Simulation summary

According to rev-vdW-DF2, the reaction AlH(dmap)* → AlH* + dmap* on Al-terminated θ-CuAl2(001) (dmap: 1-dimethylamino-2-propoxide) (remark: DFT didn't follow the whole path) has an Al–O distance in the transition state, breaking bond of 2.49 Å, a TS imaginary mode frequency with a frozen slab (absolute value) of 109 cm^-1, a total net Bader charge of the adsorbed species in the TS geometry of -1.36 e and a ΔE_ZPE‡ for the forward reaction of -0.06 eV.